1. tetragonal ScGaAl<sub>2</sub>N<sub>4</sub> in P-42m, +1.6% biaxial (001) strain at constant perpendicular cell length: DFT (PBEsol) total (electronic + ionic) dielectric constant 10.9
2. tetragonal Al<sub>3</sub>PAs<sub>2</sub> in I-4m2, +0.75% [100] uniaxial strain: DFT-LDA total (electronic + ionic) dielectric constant 11.2
3. tetragonal Be<sub>3</sub>ZnO<sub>4</sub> in I-42m, biaxially strained by +1% in the (001) plane: DFT (PBEsol) total (electronic + ionic) dielectric constant 8.3
4. hexagonal GaP, +1% [1-100] uniaxial strain: DFT (PBEsol) (remark: doubtful) total (electronic + ionic) dielectric constant 12.4 [experimental value: unstrained GaP (zincblende, F-43m): static permittivity = 11.1 (300 K)]
5. rhombohedral KNbO<sub>3</sub>: DFT (PBE) total (electronic + ionic) dielectric constant 27.6 [experimental value: KNbO3 (Amm2): static permittivity = 700 (293 K, approximate value)]
6. rhombohedral Li<sub>2</sub>HfMoO<sub>6</sub> in R-3: DFT-LDA total (electronic + ionic) dielectric constant 73.8
7. 4H-SiC in P63mc, -3.6% biaxial strain in the (0001) plane, other dimensions held: DFT (PBEsol) total (electronic + ionic) dielectric constant 10.3 [experimental value: unstrained SiC (4H, P63mc): static permittivity = 9.7 (300 K)]
8. elpasolite Cs<sub>2</sub>NaInCl<sub>6</sub>: DFT (PBEsol) total (electronic + ionic) dielectric constant 8.8
9. cubic BaZrO<sub>3</sub> in Pm-3m, +1% [111] uniaxial strain: DFT (PBE) (remark: doubtful) total (electronic + ionic) dielectric constant 69.6 [experimental value: unstrained BaZrO3 (Pm-3m): static permittivity = 40 (ceramic, at 7 GHz)]
10. monoclinic YAlGa<sub>2</sub>N<sub>4</sub> in Pm: DFT (PBE) total (electronic + ionic) dielectric constant 11.9
11. α-V2O5 in Pmmn: PBE+U+D3(BJ)-ATM total (electronic + ionic) dielectric constant 15.3 [experimental value: static permittivity = 13.84]
12. tetragonal HfZrSi<sub>2</sub>O<sub>8</sub> in I-4m2: DFT (PBE) total (electronic + ionic) dielectric constant 13.0